- Mg$_5$PdZn$_2$ [Fmmm, orthorhombic], neutral palladium-site vacancy (VPd), 32-atom supercell: HSE06 density of states N(E) averaged over approximately E$_F$ ± 0.4 eV 0.276 states/eV per atom
- Sc$_2$RuBi [P4/mmm, tetragonal], substitutional manganese impurity at the scandium site (MnSc), on 1 of 16 sublattice sites: HSE06 density of states N(E) averaged over approximately E$_F$ ± 0.4 eV 0.252 states/eV per atom, spin polarisation near the Fermi level 2.19 %, total spin magnetic moment of the cell 4.896 μB, maximum local spin moment 4.444 μB
- Nb$_6$Mo$_5$Al [C2/m, monoclinic], substitutional scandium impurity at the niobium site (ScNb) (next to 2 Al, 6 Mo and 6 Nb), on 1 of 12 sublattice sites: vdW-DF-cx density of states N(E) averaged over approximately E$_F$ ± 0.4 eV 0.718 states/eV per atom
- Mg$_2$La$_3$In$_4$ [C2/m, monoclinic], neutral lanthanum-site vacancy (VLa) (site 2 of 2), 36-atom supercell: HSE06 density of states N(E) averaged over approximately E$_F$ ± 0.4 eV 0.529 states/eV per atom
- ordered Ba$_{0.5}$Sr$_{1.5}$Zn [C2/m, monoclinic]: SOGGA density of states N(E) averaged over approximately E$_F$ ± 0.4 eV 1.220 states/eV per atom
- As$_2$PS$_6$ [P$\bar{3}$1m, trigonal]: PBEsol+D3(BJ) density of states N(E) averaged over approximately E$_F$ ± 0.4 eV 0.312 states/eV per atom
- perovskite NaOsO$_3$: TM density of states N(E) averaged over approximately E$_F$ ± 0.4 eV 0.634 states/eV per atom
- corundum-type titanium(III) oxide [R$\bar{3}$c, rhombohedral], substitutional germanium impurity at the titanium site (GeTi), on 1 of 16 sublattice sites: HSE06 density of states N(E) averaged over approximately E$_F$ ± 0.4 eV 0.027 states/eV per atom
- Sc$_2$Hf$_3$N$_4$ [P$\bar{3}$m1, trigonal], substitutional tungsten impurity at the hafnium site (WHf) (3-fold site), on 1 of 12 sublattice sites: PBEsol density of states N(E) averaged over approximately E$_F$ ± 0.4 eV 0.295 states/eV per atom
- Ti$_2$TaMo$_2$ [R$\bar{3}$m, rhombohedral], neutral tantalum on the titanium site (TaTi), 35-atom supercell: HSE06 density of states N(E) averaged over approximately E$_F$ ± 0.4 eV 0.794 states/eV per atom
- Mo5RuIrAl [Pmm2], neutral Ru-on-Ir antisite, 32-atom cell: r2SCAN density of states N(E) averaged over approximately E$_F$ ± 0.4 eV 0.611 states/eV per atom
- Au$_{13}$Cu$_3$ [Amm2, orthorhombic], substitutional platinum impurity at the gold site (PtAu) (site 4 of 7), on 1 of 26 sublattice sites: HISS density of states N(E) averaged over approximately E$_F$ ± 0.4 eV 0.212 states/eV per atom
- La$_3$ScPd$_{12}$ [P4/mmm, tetragonal]: r²SCAN+SOC density of states N(E) averaged over approximately E$_F$ ± 0.4 eV 0.355 states/eV per atom
- La$_2$AgCu$_3$Al$_4$ [P$\bar{4}$m2, tetragonal], neutral aluminum-site vacancy (VAl) (site 3 of 3), 30-atom supercell: r²SCAN+SOC density of states N(E) averaged over approximately E$_F$ ± 0.4 eV 0.592 states/eV per atom
- Ti4CrN5 [R-3m], O substituting for N (site 3 of 3), 6.67% O: MVS density of states N(E) averaged over approximately E$_F$ ± 0.4 eV 0.387 states/eV per atom, spin polarisation near the Fermi level -3.93 %, total spin magnetic moment of the cell 7.134 μB, maximum local spin moment 2.691 μB
- Ag [Fm-3m], Lu substituting for Ag, 1 in 27: OFR2 density of states N(E) averaged over approximately E$_F$ ± 0.4 eV 0.314 states/eV per atom